Calculated properties

harmonic transition-state theory on r2SCAN+rVV10//rev-vdW-DF2 run on surface dissociation step Si2(ad) → 2 Si(ad) on ruthenium(0001) (remark: the same calculation in rev-vdW-DF2 missed its lab check on barriers) finished: log10 k_b (s⁻¹ per site, unit coverages) at 300 °C = 8.6
harmonic transition-state theory on RPBE//rev-vdW-DF2 run on decomposition of adsorbed Al(CH3)Cl to adsorbed AlCl and adsorbed CH3 on the Mo(110) surface finished: log10 k_b (s⁻¹ per site, unit coverages) at 300 °C = 1.7